Computed values

ordered Sc0.75In0.25N in #65, -1% axial strain in the [001] direction by revPBE -> calculated lowest direct band-gap energy E_dir 0.801 eV
AsPN2Cl4 in #8, +1.5% axial strain in the [010] direction by HSE06@PBE -> calculated lowest direct band-gap energy E_dir 4.432 eV
O3-NaCoO2 in #166 by GLLB-SC -> calculated lowest direct band-gap energy E_dir 2.535 eV
LaCuNCl in #160, pressurized to 3 GPa by PBE+D3 -> calculated lowest direct band-gap energy E_dir 2.320 eV
ordered In0.25Ga0.75Se0.5S0.5 in #156, +1.5% axial strain in the [1-100] direction by PBE+D3(BJ) -> calculated lowest direct band-gap energy E_dir 0.821 eV
ordered Sn0.0625Si0.4375Ge0.5 in #8 by HSE06@PBE -> calculated lowest direct band-gap energy E_dir 0.984 eV
CdZnTe2 in R3m, at 2 GPa by PBE0@PBE -> calculated lowest direct band-gap energy E_dir 2.200 eV
LiCaAlF6 in #149 by HSE06@PBE -> calculated lowest direct band-gap energy E_dir 10.27 eV; vs expt.: LiCaAlF6 (Li2ZrF6 type, P-31c): band gap = 12.65 eV
ordered Mg0.5Cd0.5S in #156 by HSE06 -> calculated lowest direct band-gap energy E_dir 3.223 eV
1T-HfS2 in P-3m1, +3% biaxial strain in the (0001) plane by HSE06 -> calculated lowest direct band-gap energy E_dir 2.537 eV
LiCuS in P63/mmc, +3% biaxial strain in the (0001) plane by HSE06 -> calculated lowest direct band-gap energy E_dir 1.572 eV
MgLaLuO4 in #107 by r2SCAN -> calculated lowest direct band-gap energy E_dir 3.466 eV